Within r2SCAN+rVV10, KReH2Cl8 in P-1 is found to have a dNN(H–Cl) of 1.31 Å, a dNN(Re–Cl) of 2.29 Å and a dNN(K–Cl) of 3.35 Å.